Simulation summary

Task: estimate the r²SCAN shifted to the HSE06 gap + SOC result for CuBi3SrS6 in Pmc21, no. 26.
Answer: zero-frequency electronic refractive index 3.31, ε_inf 11.0, refractive index at 589 nm 3.80, Δn (long-wavelength limit) 0.374, Δn at 589 nm 0.697 and optical absorption edge at 1 μm⁻¹ (direct transitions only) 1.07 eV

Task: estimate the r²SCAN+U shifted to the HSE06 gap result for MnNiP2O7 in C2, no. 5.
Answer: zero-frequency electronic refractive index 1.71, ε_inf 2.93, refractive index at 589 nm 1.73, Δn (long-wavelength limit) 0.024, Δn at 589 nm 0.025 and Abbe value 64

Q: What does r²SCAN shifted to the HSE06 gap give for ordered NaMg0.5Cd0.5F3 in P21/c, no. 14?
A: The zero-frequency electronic refractive index is 1.42, the ε_inf is 2.01, the refractive index at 589 nm is 1.42, the Δn (long-wavelength limit) is 0.002, the Δn at 589 nm is 0.003 and the Abbe value is 89.

Q: What does r²SCAN+rVV10 shifted to the HSE06 gap give for SnCsI2Cl in Cm, no. 8?
A: The zero-frequency electronic refractive index is 2.66, the ε_inf is 7.09, the refractive index at 589 nm is 2.89, the Δn (long-wavelength limit) is 0.761, the Δn at 589 nm is 0.884 and the optical absorption edge at 1 μm⁻¹ (direct transitions only) is 0.75 eV.

Q: What does r²SCAN shifted to the HSE06 gap give for CaTa2O3(PO4)2 in C2/c?
A: The zero-frequency electronic refractive index is 1.83, the ε_inf is 3.35, the refractive index at 589 nm is 1.86, the Δn (long-wavelength limit) is 0.021, the Δn at 589 nm is 0.026 and the Abbe value is 34.

Task: estimate the r²SCAN+rVV10 shifted to the HSE06 gap result for CdKRbBr4 in P21/m, no. 11.
Answer: zero-frequency electronic refractive index 1.72, ε_inf 2.95, refractive index at 589 nm 1.75, Δn (long-wavelength limit) 0.019, Δn at 589 nm 0.019 and Abbe value 30

Task: estimate the r²SCAN+U shifted to the HSE06 gap result for Co2As2O5 in P-1, no. 2.
Answer: zero-frequency electronic refractive index 1.97, ε_inf 3.86, refractive index at 589 nm 2.01, Δn (long-wavelength limit) 0.045, Δn at 589 nm 0.051 and Abbe value 28

Task: estimate the r²SCAN shifted to the HSE06 gap result for Ca2H4F13As in P4322, no. 95.
Answer: zero-frequency electronic refractive index 1.40, ε_inf 1.97, refractive index at 589 nm 1.41, Δn (long-wavelength limit) 0.021, Δn at 589 nm 0.021 and Abbe value 110

Q: What does r²SCAN shifted to the HSE06 gap give for ZrSc2Na2S6 in C2/m, no. 12?
A: The zero-frequency electronic refractive index is 2.42, the ε_inf is 5.84, the refractive index at 589 nm is 2.61, the Δn (long-wavelength limit) is 0.250, the Δn at 589 nm is 0.351 and the optical absorption edge at 1 μm⁻¹ (direct transitions only) is 3.15 eV.

Task: estimate the r²SCAN+rVV10 shifted to the HSE06 gap result for PdC10N2H10Cl6 in P-1, no. 2.
Answer: zero-frequency electronic refractive index 1.81, ε_inf 3.27, refractive index at 589 nm 1.86, Δn (long-wavelength limit) 0.351, Δn at 589 nm 0.383 and Abbe value 22

Task: estimate the r²SCAN+U shifted to the HSE06 gap result for WCs2OF5 in I4mm, no. 107.
Answer: zero-frequency electronic refractive index 1.57, ε_inf 2.47, refractive index at 589 nm 1.59, Δn (long-wavelength limit) 0.111, Δn at 589 nm 0.123 and Abbe value 48

Task: estimate the r²SCAN+rVV10 shifted to the HSE06 gap result for Ba4OS3 in Pmm2, no. 25.
Answer: zero-frequency electronic refractive index 2.08, ε_inf 4.31, refractive index at 589 nm 2.17, Δn (long-wavelength limit) 0.019, Δn at 589 nm 0.016 and Abbe value 15

Q: What does r²SCAN+rVV10 shifted to the HSE06 gap give for InNaGeSe4 in I-4, no. 82?
A: The zero-frequency electronic refractive index is 2.47, the ε_inf is 6.10, the refractive index at 589 nm is 2.67, the Δn (long-wavelength limit) is 0.144, the Δn at 589 nm is 0.153 and the optical absorption edge at 1 μm⁻¹ (direct transitions only) is 2.81 eV.

Q: What does r²SCAN+U shifted to the HSE06 gap give for Co2Fe3NbP6O24 in R3, no. 146?
A: The zero-frequency electronic refractive index is 1.81, the ε_inf is 3.27, the refractive index at 589 nm is 1.86, the Δn (long-wavelength limit) is 0.017, the Δn at 589 nm is 0.014 and the Abbe value is 22.

Q: What does r²SCAN+rVV10 shifted to the HSE06 gap give for C14H19NO5 in P1, no. 1?
A: The zero-frequency electronic refractive index is 1.64, the ε_inf is 2.69, the refractive index at 589 nm is 1.67, the Δn (long-wavelength limit) is 0.184, the Δn at 589 nm is 0.216 and the Abbe value is 30.

Task: estimate the r²SCAN shifted to the HSE06 gap result for TiSrGe2O7 in C2, no. 5.
Answer: zero-frequency electronic refractive index 1.90, ε_inf 3.61, refractive index at 589 nm 1.94, Δn (long-wavelength limit) 0.037, Δn at 589 nm 0.041 and Abbe value 31

Q: What does r²SCAN shifted to the HSE06 gap give for ordered K0.75Li0.25Si in Pnma, no. 62?
A: The zero-frequency electronic refractive index is 2.70, the ε_inf is 7.29, the refractive index at 589 nm is 3.37, the Δn (long-wavelength limit) is 0.127, the Δn at 589 nm is 0.426 and the optical absorption edge at 1 μm⁻¹ (direct transitions only) is 2.24 eV.

Q: What does r²SCAN shifted to the HSE06 gap give for CaP4 in P21/c, no. 14?
A: The zero-frequency electronic refractive index is 2.80, the ε_inf is 7.82, the refractive index at 589 nm is 3.23, the Δn (long-wavelength limit) is 0.271, the Δn at 589 nm is 0.520 and the optical absorption edge at 1 μm⁻¹ (direct transitions only) is 1.81 eV.

Q: What does r²SCAN+U shifted to the HSE06 gap give for FeCu3O6 in Cmmm, no. 65?
A: The zero-frequency electronic refractive index is 3.24, the ε_inf is 10.5, the refractive index at 589 nm is 4.55, the Δn (long-wavelength limit) is 0.436, the Δn at 589 nm is 0.678 and the optical absorption edge at 1 μm⁻¹ (direct transitions only) is 1.95 eV.

Task: estimate the r²SCAN+U+rVV10 shifted to the HSE06 gap result for MnHgNa2Br6 in R3, no. 146.
Answer: zero-frequency electronic refractive index 2.00, ε_inf 4.02, refractive index at 589 nm 2.12, Δn (long-wavelength limit) 0.005, Δn at 589 nm 0.019 and optical absorption edge at 1 μm⁻¹ (direct transitions only) 2.97 eV

Task: estimate the r²SCAN+rVV10 shifted to the HSE06 gap result for C6H2KN3O7 in P21/m.
Answer: zero-frequency electronic refractive index 1.98, ε_inf 3.92, refractive index at 589 nm 2.20, Δn (long-wavelength limit) 0.819, Δn at 589 nm 1.118 and optical absorption edge at 1 μm⁻¹ (direct transitions only) 2.67 eV

Q: What does r²SCAN+rVV10 shifted to the HSE06 gap give for ZnN4H8Cl2 in C2/m, no. 12?
A: The zero-frequency electronic refractive index is 1.72, the ε_inf is 2.97, the refractive index at 589 nm is 1.74, the Δn (long-wavelength limit) is 0.080, the Δn at 589 nm is 0.084 and the Abbe value is 55.

Q: What does r²SCAN+rVV10 shifted to the HSE06 gap give for CuNaK4As2 in P63/mmc, no. 194?
A: The zero-frequency electronic refractive index is 2.50, the ε_inf is 6.23, the refractive index at 589 nm is 3.45, the Δn (long-wavelength limit) is 0.565, the Δn at 589 nm is 1.974 and the optical absorption edge at 1 μm⁻¹ (direct transitions only) is 1.61 eV.

Q: What does r²SCAN+U+rVV10 shifted to the HSE06 gap give for MnPbBr6 in P-31m, no. 162?
A: The zero-frequency electronic refractive index is 2.67, the ε_inf is 7.11, the refractive index at 589 nm is 1.69, the Δn (long-wavelength limit) is 0.161, the Δn at 589 nm is 0.389 and the optical absorption edge at 1 μm⁻¹ (direct transitions only) is 0.90 eV.

Task: estimate the r²SCAN+rVV10 shifted to the HSE06 gap result for GaCaBa2Te5 in Cmc21, no. 36.
Answer: zero-frequency electronic refractive index 3.16, ε_inf 9.98, refractive index at 589 nm 2.35, Δn (long-wavelength limit) 0.507, Δn at 589 nm 0.731 and optical absorption edge at 1 μm⁻¹ (direct transitions only) 0.81 eV

Task: estimate the r²SCAN+U+rVV10 shifted to the HSE06 gap result for NH10Fe3S2O14 in C2, no. 5.
Answer: zero-frequency electronic refractive index 1.77, ε_inf 3.12, refractive index at 589 nm 1.81, Δn (long-wavelength limit) 0.054, Δn at 589 nm 0.069 and Abbe value 22
Experiment gives NH10Fe3S2O14 (ammoniojarosite, R-3m) a refractive index of 1.8 (at 589 nm).

Task: estimate the r²SCAN+rVV10 shifted to the HSE06 gap result for SnSiSe3 in P21/c, no. 14.
Answer: zero-frequency electronic refractive index 2.82, ε_inf 7.95, refractive index at 589 nm 3.20, Δn (long-wavelength limit) 0.182, Δn at 589 nm 0.454 and optical absorption edge at 1 μm⁻¹ (direct transitions only) 2.23 eV

Q: What does r²SCAN shifted to the HSE06 gap give for ordered Ba1.5Ca0.5Sn in Ibam, no. 72?
A: The zero-frequency electronic refractive index is 3.81, the ε_inf is 14.6, the refractive index at 589 nm is 4.08, the Δn (long-wavelength limit) is 0.184, the Δn at 589 nm is 0.754 and the optical absorption edge at 1 μm⁻¹ (direct transitions only) is 0.50 eV.

Task: estimate the r²SCAN shifted to the HSE06 gap result for ZnNa6Si2 in C2/m, no. 12.
Answer: zero-frequency electronic refractive index 3.79, ε_inf 14.3, refractive index at 589 nm 2.96, Δn (long-wavelength limit) 1.161, Δn at 589 nm 0.256 and optical absorption edge at 1 μm⁻¹ (direct transitions only) 0.91 eV

Q: What does r²SCAN+rVV10 shifted to the HSE06 gap give for RbInIBr in P4/mmm?
A: The zero-frequency electronic refractive index is 2.07, the ε_inf is 4.28, the refractive index at 589 nm is 2.25, the Δn (long-wavelength limit) is 0.207, the Δn at 589 nm is 0.283 and the optical absorption edge at 1 μm⁻¹ (direct transitions only) is 2.37 eV.

Task: estimate the r²SCAN shifted to the HSE06 gap result for Sr2CdIrO6 in P21/c.
Answer: zero-frequency electronic refractive index 2.39, ε_inf 5.71, refractive index at 589 nm 2.82, Δn (long-wavelength limit) 0.056, Δn at 589 nm 0.220 and optical absorption edge at 1 μm⁻¹ (direct transitions only) 2.17 eV

Q: What does r²SCAN shifted to the HSE06 gap give for ZrF4 (zirconium tetrafluoride) in P21/c, no. 14?
A: The zero-frequency electronic refractive index is 1.61, the ε_inf is 2.58, the refractive index at 589 nm is 1.62, the Δn (long-wavelength limit) is 0.019, the Δn at 589 nm is 0.020 and the Abbe value is 74.
Experiment gives ZrF4 (phase not stated) a refractive index of 1.59 (monoclinic).